Simulation summary

Compound & Symmetry & Theory & Remark & Result \\
\hline
Ir$_{2}$Si/Ge(110) Schottky junction & - & r²SCAN with HSE06 band edges & - & barrier height Φ$_{Bn}$ 0.664 eV; barrier height Φ$_{Bp}$ -0.0109 eV \\
C2/c V2Se9(110) on Pnma Sb2S3(100) & - & r²SCAN+rVV10 with HSE06 band edges & - & VBO (V$_{2}$Se$_{9}$ relative to Sb$_{2}$S$_{3}$) 0.474 eV; CBO (V$_{2}$Se$_{9}$ relative to Sb$_{2}$S$_{3}$) 0.223 eV \\
fcc Co(100)/AlGaN$_{2}$(010) [wurtzite (10-10)] & - & r²SCAN+rVV10 & - & minimum distance across the interface d$_{min}$ 2.03 Å; interfacial dipole shift -0.0264 eV \\
ScSi/Si(001) Schottky junction, with In segregated at the interface & - & r²SCAN with HSE06 band edges & this method failed a lab check: a barrier's change on adding atoms & barrier height Φ$_{Bn}$ 0.425 eV; barrier height Φ$_{Bp}$ 0.694 eV \\
Im-3m Na(110) on P-3m1 CaMg2Bi2(0001) & - & r²SCAN+rVV10 & this method failed a lab check: work of separation & interface separation energy 0.557 J/m^2 \\
HfSiS(001)/ZnTiO$_{3}$(10$\bar{1}$4) & - & r²SCAN+rVV10 & this method failed a lab check: work of separation & interface separation energy 0.400 J/m^2 \\
CaS(100)/RuAl$_{2}$(001), lattice match 2 & - & r²SCAN+rVV10 & - & interface separation energy 0.865 J/m^2; minimum distance across the interface d$_{min}$ 2.58 Å; interfacial dipole shift -1.83 eV \\
SrV$_{2}$O$_{6}$(100)/cubic ZrO$_{2}$(111) & - & r²SCAN+rVV10 & - & interface separation energy 0.314 J/m^2; minimum distance across the interface d$_{min}$ 2.28 Å; interfacial dipole shift -0.685 eV \\
I4/mmm Ca2ZnN2(001) on Fd-3m Y2Ti2O7(100) & - & r²SCAN+rVV10 with HSE06 band edges & - & VBO (Ca$_{2}$ZnN$_{2}$ relative to Y$_{2}$Ti$_{2}$O$_{7}$) 2.17 eV; CBO (Ca$_{2}$ZnN$_{2}$ relative to Y$_{2}$Ti$_{2}$O$_{7}$) -0.732 eV \\
CoZn$_{3}$ & P6$_{3}$/mmc & r2SCAN & - & magnetization M 0.00 μB/atom \\
MgF$_{2}$(110)/BaZnO$_{2}$(10$\bar{1}$0) & - & r²SCAN+rVV10 & - & interface separation energy 1.39 J/m^2; minimum distance across the interface d$_{min}$ 2.03 Å; interfacial dipole shift 1.77 eV \\
cubic GeTe(100)/Ba$_{2}$PdF$_{6}$(100) & - & r²SCAN+rVV10 & - & interface separation energy 0.573 J/m^2; minimum distance across the interface d$_{min}$ 2.07 Å; interfacial dipole shift 0.0666 eV \\
CoNb on amorphous ZrO2 & - & r2SCAN & a learned potential made the glass; this method failed a lab check: effective work function on HfO₂ & effective work function (EWF) 3.96 eV \\
Cr$_{3}$Zr/a-HfO$_{2}$ & - & r2SCAN & a learned potential made the glass; this method failed a lab check: effective work function on HfO₂ & effective work function (EWF) 3.68 eV \\
InP(110) on an AlInP$_{2}$(100) [zincblende (110)] substrate & - & r²SCAN+rVV10 with HSE06 band edges & - & VBO (InP relative to AlInP$_{2}$) 0.265 eV; CBO (InP relative to AlInP$_{2}$) -0.540 eV \\
CuInSe$_{2}$(110)/Na$_{2}$S(110) & - & r²SCAN+rVV10 & - & interface separation energy 0.622 J/m^2; minimum distance across the interface d$_{min}$ 2.53 Å; interfacial dipole shift 1.47 eV \\
Al$_{2}$O$_{3}$(0001) (corundum structure)/Zn(0001) interface & - & r²SCAN+rVV10 with HSE06 band edges & - & barrier height Φ$_{Bn}$ 5.14 eV \\
MoN-terminated MoN(11$\bar{2}$0) (δ-MoN type)/Sb(0001) interface & - & r²SCAN+rVV10 & - & work of interfacial separation per unit area 1.30 J/m^2; work of adhesion W$_{ad}$ (at most 2γ_metal) 0.601 J/m^2; equilibrium wetting angle θ$_{eq}$ 0 degrees; interfacial distance 2.33 Å \\
I4/mcm Mo5Si3(110) on P41212 TeO2(110) & - & r²SCAN+rVV10 & - & minimum distance across the interface d$_{min}$ 1.71 Å; interfacial dipole shift 0.962 eV \\
F-43m ZnTe(110) on Cmc21 K2Se3(100) & - & r²SCAN+rVV10 with HSE06 band edges & - & VBO (ZnTe relative to K$_{2}$Se$_{3}$) 1.00 eV; CBO (ZnTe relative to K$_{2}$Se$_{3}$) 1.55 eV \\
Cu(111) on N-ended Ta2N(11−21) (ε-Fe2N structure) & - & r²SCAN+rVV10 & - & work of interfacial separation per unit area 2.27 J/m^2; work of adhesion W$_{ad}$ (at most 2γ_metal) 2.27 J/m^2; equilibrium wetting angle θ$_{eq}$ 77.0 degrees; interfacial distance 1.51 Å \\
a-ErTaO$_{4}$ gate dielectric on 4H-SiC & - & r2SCAN & a learned potential made the glass & insulator mass density ρ 8.09 g/cc; optical permittivity of the dielectric 3.87 \\
BeTe(110) on a MnS(100) substrate & - & r²SCAN+rVV10 with HSE06 band edges & - & VBO (BeTe relative to MnS) 0.320 eV; CBO (BeTe relative to MnS) -0.116 eV \\
RbGeI$_{3}$(100)/Ge(100), lattice match 2 & - & r²SCAN+rVV10 & - & interface separation energy 0.643 J/m^2; minimum distance across the interface d$_{min}$ 2.50 Å; interfacial dipole shift 1.04 eV \\
LaOCl/WSSe bilayer & - & HSE06 with r²SCAN's spin-orbit shift & - & calculated band gap E$_{g}$ of WSSe 1.90 eV; calculated band gap E$_{g}$ of LaOCl 5.90 eV \\
Au in Al at 500 K & - & r2SCAN & - & grain boundary segregation free energy -0.470 eV; solute segregation energy at the strongest trapping site -0.527 eV; excess volume per solute atom 0.616 Å^3 \\
HoS(100)/AlGaAs$_{2}$(100) [zincblende (110)] & - & r²SCAN+rVV10 & this method failed a lab check: work of separation & interface separation energy 1.23 J/m^2 \\
Sn(101)/V$_{2}$GaC(10$\bar{1}$0), lattice match 3 & - & r²SCAN+rVV10 & - & interface separation energy 1.61 J/m^2; minimum distance across the interface d$_{min}$ 2.38 Å; contact potential difference Φ(Sn) − Φ(V$_{2}$GaC) 0.0514 eV \\
HoAs(100)/cubic TaN(100), lattice match 2 & - & r²SCAN+rVV10 & - & interface separation energy 1.36 J/m^2; minimum distance across the interface d$_{min}$ 2.42 Å; contact potential difference Φ(HoAs) − Φ(TaN) 0.935 eV \\
GeO$_{2}$(0001) (quartz structure)/Ag(111) interface & - & r²SCAN+rVV10 & this method failed a lab check: a work of adhesion's change between two substrates & work of interfacial separation per unit area 0.400 J/m^2; work of adhesion W$_{ad}$ (at most 2γ_metal) 0.396 J/m^2; equilibrium wetting angle θ$_{eq}$ 133 degrees \\
CuAlTe$_{2}$(110) on a ZnIn$_{2}$Te$_{4}$(100) substrate & - & r²SCAN+rVV10 with HSE06 band edges & - & VBO (CuAlTe$_{2}$ relative to ZnIn$_{2}$Te$_{4}$) -0.140 eV; CBO (CuAlTe$_{2}$ relative to ZnIn$_{2}$Te$_{4}$) 0.525 eV \\
LiOH(001)/SnO(001) & - & r²SCAN+rVV10 & - & interface separation energy 0.177 J/m^2; minimum distance across the interface d$_{min}$ 2.71 Å; interfacial dipole shift -0.205 eV \\